Relaxed structures from a DFT study of the aqueous half-reaction [Ni(NH3)(H2O)5]³⁺ + e⁻ ⇌ [Ni(NH3)(H2O)5]²⁺

They can include metastable forms and fragments. Learned potentials proposed many of the starting structures.

A dissolved species (13 H, 1 N, 1 Ni and 5 O atoms, charge +3, doublet), relaxed in B3LYP-D4 in a continuum of water:
20
pbc="F F F"
Ni -0.089 -0.064 -0.011
N 1.046 1.432 -0.102
H 1.62 1.384 -0.953
H 1.655 1.427 0.727
H 0.481 2.29 -0.115
O -0.975 0.577 -1.739
O 0.818 -0.604 1.739
O -1.481 0.958 1.012
O 1.217 -1.215 -1.009
O -1.283 -1.571 0.025
H -1.681 -0.043 -2.001
H -0.381 0.632 -2.51
H 1.131 -1.528 1.718
H 0.218 -0.551 2.506
H -1.869 1.696 0.506
H -1.182 1.338 1.859
H 2.104 -1.268 -0.606
H 1.356 -0.939 -1.934
H -1.899 -1.529 0.782
H -0.805 -2.42 0.105

A dissolved species (13 H, 1 N, 1 Ni and 5 O atoms, charge +3, doublet), relaxed in B3LYP-D4 in a continuum of water:
20
pbc="F F F"
Ni -0.058 -0.025 0.042
N 1.232 -0.983 -0.935
H 0.967 -0.995 -1.928
H 1.288 -1.946 -0.578
H 2.14 -0.515 -0.821
O 0.442 -1.144 1.677
O -0.55 0.97 -1.665
O 1.354 1.347 0.503
O -1.475 -1.379 -0.39
O -1.361 0.925 1.084
H -2.272 0.748 0.78
H -1.655 -1.484 -1.342
H 0.114 1.63 -1.938
H 1.326 -0.939 2.035
H 1.461 1.447 1.467
H -1.285 -2.272 -0.048
H -1.243 1.895 1.054
H 1.138 2.236 0.165
H -1.385 1.464 -1.569
H -0.18 -0.98 2.409

A dissolved species (13 H, 1 N, 1 Ni and 5 O atoms, charge +3, doublet), relaxed in B3LYP-D4 in a continuum of water:
20
pbc="F F F"
Ni -0.053 0.018 0.044
N 0.24 0.44 -1.765
H -0.03 -0.361 -2.349
H 1.24 0.644 -1.893
H -0.32 1.262 -2.021
O 1.934 0.189 0.375
O -2.033 -0.143 -0.253
O -0.351 -0.351 1.905
O 0.114 -1.953 -0.428
O -0.314 2.009 0.408
H 2.346 -0.651 0.649
H 2.124 0.826 1.089
H -2.459 0.689 -0.531
H -2.287 -0.813 -0.915
H -1.201 -0.81 2.053
H 0.341 -0.917 2.297
H -0.224 -2.521 0.289
H 1.03 -2.246 -0.586
H -0.595 2.152 1.33
H 0.499 2.537 0.299

A dissolved species (13 H, 1 N, 1 Ni and 5 O atoms, charge +3, doublet), relaxed in B3LYP-D4 in a continuum of water:
20
pbc="F F F"
Ni 0.018 0.027 -0.015
N 1.593 0.541 0.876
H 1.604 1.562 0.987
H 2.402 0.238 0.32
H 1.615 0.095 1.802
O -1.014 1.182 1.285
O -0.159 -1.534 1.268
O 0.286 1.604 -1.269
O -1.581 -0.435 -0.965
O 1.142 -1.098 -1.274
H -1.587 0.666 1.881
H -1.6 1.813 0.828
H -1.035 -1.958 1.204
H 0.488 -2.246 1.109
H 0.211 2.476 -0.839
H -0.401 1.596 -1.961
H -1.56 -1.34 -1.333
H -2.382 -0.384 -0.407
H 0.857 -2.03 -1.304
H 1.102 -0.776 -2.193

A dissolved species (13 H, 1 N, 1 Ni and 5 O atoms, charge +3, quartet), relaxed in B3LYP-D4 in a continuum of water:
20
pbc="F F F"
Ni 0.048 -0.1 0.036
N 0.267 1.633 -1.037
H -0.338 2.366 -0.65
H 1.243 1.942 -0.992
H 0.008 1.462 -2.014
O -1.88 0.194 0.149
O -0.194 -1.239 -1.63
O -0.186 -1.872 1.095
O 1.96 -0.47 -0.07
O 0.4 0.957 1.73
H -2.466 -0.194 -0.527
H -2.248 1.058 0.417
H -0.894 -0.944 -2.242
H -0.412 -2.161 -1.4
H 0.57 -2.085 1.671
H -0.97 -1.883 1.671
H 2.319 -1.004 -0.804
H 2.619 0.205 0.177
H 0.331 0.409 2.533
H -0.178 1.727 1.885

A dissolved species with 12 outer waters (37 H, 1 N, 1 Ni and 17 O atoms, charge +3, doublet), relaxed in B3LYP-D4 in a continuum of water:
56
pbc="F F F"
Ni 1.047 -0.539 0.074
N 2.64 -0.09 1.014
H 2.668 0.934 1.137
H 3.445 -0.397 0.46
H 2.656 -0.548 1.938
O 0.012 0.546 1.519
O 0.903 -2.22 1.038
O 1.331 1.08 -0.949
O -0.525 -0.98 -0.929
O 2.178 -1.563 -1.407
H -0.25 0.035 2.325
H -0.798 1.015 1.197
H -0.053 -2.424 1.27
H 1.368 -2.172 1.924
H 1.487 1.876 -0.36
H 0.582 1.257 -1.597
H -0.434 -1.909 -1.285
H -1.409 -0.934 -0.425
H 1.722 -2.417 -1.557
H 2.065 -1.078 -2.27
O 2.007 -1.718 3.386
H 1.143 -1.455 3.781
H 2.376 -2.413 3.952
O 1.69 -0.358 -3.789
H 0.985 0.301 -3.642
H 2.424 0.144 -4.177
O -0.579 1.212 -2.737
H -0.947 0.39 -2.364
H -1.217 1.92 -2.482
O -2.807 -0.825 0.27
H -3.536 -0.976 -0.383
H -2.805 0.136 0.491
O -2.267 1.803 0.723
H -2.284 2.326 -0.114
H -2.681 2.361 1.398
O 0.072 -3.405 -1.843
H -0.185 -3.658 -2.744
H -0.167 -4.161 -1.282
O 3.987 4.623 -0.083
H 3.616 5.429 -0.476
H 4.574 4.944 0.621
O -1.585 -2.649 1.851
H -2.182 -2.073 1.313
H -1.978 -3.534 1.864
O 2.129 2.84 0.801
H 2.776 3.529 0.506
H 1.507 3.284 1.397
O -2.267 3.13 -1.699
H -3.144 3.246 -2.099
H -1.879 4.02 -1.68
O -0.577 -0.946 3.728
H -1.087 -1.649 3.264
H -1.141 -0.618 4.445
O -4.769 -1.226 -1.576
H -5.428 -1.892 -1.323
H -4.406 -1.549 -2.416

A dissolved species with 12 outer waters (37 H, 1 N, 1 Ni and 17 O atoms, charge +3, doublet), relaxed in B3LYP-D4 in a continuum of water:
56
pbc="F F F"
Ni 0.578 -0.235 0.247
N 1.414 1.467 0.254
H 1.058 1.989 -0.552
H 2.434 1.367 0.159
H 1.188 1.997 1.114
O -0.193 0.249 -1.628
O 1.457 -0.624 2.143
O -1.03 0.485 1.057
O 2.138 -1.103 -0.53
O -0.25 -1.964 0.167
H -1.087 -0.194 -1.767
H 0.396 -0.164 -2.306
H 1.382 -1.592 2.317
H 0.931 -0.169 2.849
H -1.295 1.418 0.773
H -0.917 0.548 2.043
H 2.992 -0.575 -0.45
H 1.984 -1.286 -1.498
H -1.236 -1.941 0.338
H 0.149 -2.574 0.846
O 0.346 3.212 2.354
H 0.658 4.089 2.622
H -0.395 3.359 1.723
O 4.193 0.447 -0.089
H 5.034 0.393 -0.568
H 4.39 0.298 0.873
O -2.521 -0.88 -2.084
H -2.852 -1.216 -1.223
H -3.1 -0.132 -2.356
O -3.814 1.443 -2.88
H -4.591 1.728 -2.372
H -4.099 1.473 -3.808
O -0.949 -2.686 -3.538
H -1.579 -2.101 -3.058
H -1.051 -3.559 -3.129
O -1.393 2.742 -2.191
H -0.831 1.944 -2.093
H -2.256 2.379 -2.489
O 0.99 -3.316 2.115
H 1.697 -3.941 1.883
H 0.46 -3.758 2.797
O 4.145 0.077 2.571
H 3.207 -0.209 2.501
H 4.613 -0.679 2.958
O -0.236 0.887 3.579
H -0.677 0.85 4.441
H -0.026 1.833 3.385
O -1.67 2.955 0.464
H -2.586 3.182 0.684
H -1.605 2.997 -0.532
O -2.902 -1.967 0.443
H -3.254 -1.426 1.169
H -3.326 -2.835 0.536
O 1.385 -1.417 -3.072
H 0.6 -1.982 -3.307
H 1.898 -1.281 -3.883
